Calculated properties

At the rev-vdW-DF2 level, an ordered monolayer of the phosphonic acid C10H6F17O3P (R-PO(OH)2 → RPO3H* + H*, R = 1H,1H,2H,2H-perfluorodecyl, H* on a surface anion) on bare (-111)-oriented monoclinic HfO2 surface (packing density 3.44 molecules/nm², 3 per supercell) (remark: this kind of calculation missed its lab check) shows a monolayer thickness d between the uppermost atoms of the uncoated substrate and of the molecules, neglecting H of 14.2 Å.

According to harmonic transition-state theory on optB88-vdW//rev-vdW-DF2, MoOI3(a) → MoOI2(a) + I(a) on the Mo(110) surface with a preadsorbed silicon density of 14.3 atoms/nm² (1.12 nm² of surface per periodic cell) (remark: the same calculation in rev-vdW-DF2 missed its lab check on clean surfaces' barriers) has a base-10 logarithm of the forward reaction rate constant in s⁻¹ at 200 °C of 7.1, a base-10 logarithm of the forward reaction rate constant in s⁻¹ at 300 °C of 8.0 and a base-10 logarithm of the forward reaction rate constant in s⁻¹ at 400 °C of 8.6.

At the ωB97M-V with measured sublimation enthalpies level, the reaction Rh(acac)3(g) + 3/2 Al(CH3)3(g) → Rh(s) + 3/2 Al(acac)(CH3)2(g) + 3/2 Hacac(g) + 3/4 C2H4(g) (Hacac: acetylacetone (enol), acac: acetylacetonate) (remark: this method missed its lab check) shows a reaction enthalpy ΔH at T = 298 K of -3.64 eV.

At the LC-ωPBE-D3(BJ)/SMD//B3LYP-D4 level, the aqueous cleavage of the Si-O bond of Si(OH)-O at a corner of the prism Si6O9, on the edge between its two triangles, whose other corners bear H (a cluster model of SiO2) by water (helped by H3PO4) (3 additional explicit water molecules, 1 M etchant, associative mechanism) (remark: this method missed its lab check; the change with temperature is unreliable) shows a lg(k/s⁻¹) per bond from Eyring theory at 80 °C and c(etchant) = 1 mol/L of -3.4 and a lg(k/s⁻¹) per bond from Eyring theory at 160 °C and c(etchant) = 1 mol/L of -2.6.

At the transition-state theory on r²SCAN+rVV10 level, the reaction O-H* + Ta(NMe2)5 → O-Ta(NMe2)4* + HNMe2 (Ta(NMe2)5 = pentakis(dimethylamido)tantalum) at a full inhibitor layer of (dimethylamino)trimethylsilane (bound by SiMe3(NMe2) + H* → SiC3H9* + C2H7N; 2.8 per nm²) on amorphous SiO2 with 4.1 OH per nm² (1.45 nm² cell, gas at 10 Pa) (remark: not checked against measurements; a higher saddle may lie on the way; one patch of a glass that a learned potential made; the slab has a lower form; with estimated vibrations) shows an Arrhenius activation energy E_a with the adsorbed state as initial state, T = 250 °C of 3.01 eV, a log10(A / s⁻¹) for the reaction from the adsorbed state at 250 °C of 12.7, a log10 k_fwd (k_fwd in s⁻¹, adsorbed reactant) at 250 °C of -16.3 and a decadic logarithm of the reaction probability per incident molecule at 250 °C of -33.4.

According to DFT (r2SCAN), oxygen-vacancy–hydrogen complex near the interface of an amorphous Al2O3 film on amorphous InGaZn4O7 (d_int = 1.0 Å (in a-InGaZn4O7, from interface #1)) (remark: one site in one model; a lower structure may be missing; the passivant doesn't stay bonded at the defect; includes a wider rearrangement of the stack; its depth differs with its charge; not checked against measurements) has a binding energy versus interstitial H 6.9 Å into amorphous InGaZn4O7, positive if bound, p-type limit with E_F at the a-InGaZn4O7 VBM of -0.68 eV, a H dissociation energy to interstitial H 6.9 Å into a-InGaZn4O7, E_F at mid-gap of a-InGaZn4O7 of -0.68 eV and an E_B, positive when bound, relative to interstitial H 6.9 Å deep in amorphous InGaZn4O7, E_F = E_CBM of amorphous InGaZn4O7 of -0.68 eV.

According to G0W0@r²SCAN + r²SCAN+rVV10 relaxation energies, Bi replacing S in 2H-tungsten(IV) sulfide (P63/mmc, No. 194) (remark: spin-orbit coupling matters here, and is left out; not converged with the cell's size; not checked against measurements) has a (0/1-) level relative to the valence band maximum of 0.29 eV.

According to ωB97M-V/SMD//B3LYP-D4, the aqueous-phase reaction between HF2⁻ and SiH(OH)2–OSiH3 (hydrogen silsesquioxane cluster model) that breaks the Si–O bond (3 additional explicit water molecules, 1 M etchant, associative mechanism) (remark: this method missed its lab check) has a G_rel of the reactant complex (RC) at 25 °C, with the infinitely separated reactants set to zero of 13.6 kJ mol⁻¹, an activation free energy from the separated reactants to the first transition state (Si–F bond formation) at 25 °C of 36.3 kJ mol⁻¹, a ΔG(INT) vs. separated reactants (adduct, 25 °C) of 27.0 kJ mol⁻¹, a ΔG(TS2, Si–O cleavage + H transfer) vs. separated reactants at 25 °C of 32.2 kJ mol⁻¹ and a relative free energy of the product complex (PC) at 25 °C, with the sum of the isolated reactants set to zero of 9.0 kJ mol⁻¹.

At the DD-RSH-CAM level, Sb on Al's site in Al7BN8 (Cm) (an ordered alloy, on the 4b site with 4 N neighbours at a mean 1.90 Å) shows a maximum stable charge state, q_max of 2 e.

According to B3LYP-D4/C-PCM, the aqueous cleavage of the Si-O bond of Si(OH)2-O in the ring Si(OH)2O(SiH2O)4 (a cluster model of SiO2) by acid hydrolysis with H3O⁺ (3 further explicit waters, etchant at 1 mol/L, associative path) (remark: this method missed its lab check; probably too high, as the hydronium must stay beside the bond) has a Gibbs free energy at 25 °C of the upper point relative to the lower point (points taken from the ωB97M-V barrier) of 93.0 kJ mol⁻¹.

At the r²SCAN+rVV10 level, a 4-atom Ir cluster on bare RuO2(110) (lowest form found, unreacted with the surface) (remark: this method missed its lab check; rests on an intact structure that is metastable against reacting with the surface; the slab's magnetism may be an artefact) shows a cluster binding energy per atom vs. separated adatoms on the surface (positive = bound) of 1.66 eV, a dissociation energy for loss of one atom as an isolated adatom of 3.11 eV and a binding energy relative to separate adsorbed clusters of 2 and 2 atoms (positive if bound) of 3.65 eV.

According to ωB97M(2)//PBE0-D3(BJ), the gas-phase reaction ScCp2(iPr) → ScCp2 + iPr (remark: not checked against measurements) has a reaction enthalpy for bond cleavage at 298 K of 239.2 kJ mol⁻¹.